DFT-HSE06 predicts that Mg(Ag) in AgPt₃ in P-6m2, #187 (1 out of 9) has a DOS near EF (about ±0.4 eV) of 0.674 states/eV per atom.

DFT-r2SCAN predicts that Ga-III in I4/mmm, #139 has a unit-cell edge length a of 2.809 Å, a unit-cell edge length c of 4.523 Å, a volumetric mass density of 6.488 g/cm^3, a ⟨dNN⟩ of 2.809 Å and a min. internuclear distance of 2.809 Å. In the lab, Ga (complex, Cmce) shows a density of 5.91 g/cm³ (298 K).

MACE-MPA-0+D3(BJ) (machine-learned potential) gives Ca5S4Se in C2/m a minimum optical phonon frequency ω_min at the Γ point (imaginary modes negative) of 97.27 1/cm.

DFT-PBEsol predicts that a neutral Si vacancy in Ta2Si in Pnma (24-atom cell) has a DOS near EF (about ±0.4 eV) of 0.447 states/eV per atom.